Formula	Space group	Case	Functional	Remark	Result
RbAgTiF₆	P312, No. 149	-	HSE	-	compression modulus 20 GPa
Ca3PF3	P21/m	-	SevenNet-0 (machine-learned potential)	without LO-TO splitting	highest optical phonon frequency at Γ 443 cm^-1
BaRh₂Sn	R3̄m, No. 166	-	AM05	-	density of electronic states g(E) within roughly 0.2 eV on either side of the Fermi level 0.724 states/eV per atom; average Fermi velocity 4.228 10⁵ m/s
TiFeNiAl	F4̄3m, No. 216	+4.5% biaxial strain in the (001) plane, other dimensions held	PET-OMat-S (machine-learned potential)	-	E_strain 50.31 meV/atom; ⟨σ_∥⟩ (tension positive) 13.13 GPa
Ti₂NbV₃N₆	R3, No. 146	-	r²SCAN	-	ΔE_f -1.32 eV/atom
mercuric oxide (HgO)	P3₂21, No. 154	+1.6% uniaxial strain along [0001]	DFT-LDA	without LO-TO splitting	highest optical phonon frequency at Γ 570 cm^-1
HfV2S3Se3	P3m1	on the lattice of HfSn2S3Se3	PBEsol+SOC	-	density of electronic states g(E) within roughly 0.2 eV on either side of the Fermi level 0.758 states/eV per atom; highest spin moment of any atom 1.394 μ_B; max. abs. orbital moment on a single atom 0.033 μ_B
calcium hexafluoroplumbate (CaPbF₆)	R3̄, No. 148	-	GGA-PBEsol	doubtful: it relaxed to a cell whose proportions differ from the given one's by over 8%; without LO-TO splitting	highest optical phonon frequency at Γ 546 cm^-1
Sn₃Ge₃Se₂Te₄	Cm, No. 8	-	rVV10	-	compression modulus 33 GPa
Pd₁₀CoNi	I4/mmm, No. 139	-	r²SCAN	-	minimum optical phonon frequency ω_min at the Γ point (imaginary modes negative) 69.69 cm^-1
MgAg₂Al₂	C2/m, No. 12	+1.2% biaxial strain in the (001) plane	GGA-PBEsol	doubtful	E_strain 1.788 meV/atom
hexagonal Ge₂Bi₂Te₅	P3̄m1, No. 164	-	DFT-LDA	-	minimum optical phonon frequency ω_min at the Γ point (imaginary modes negative) -25.78 cm^-1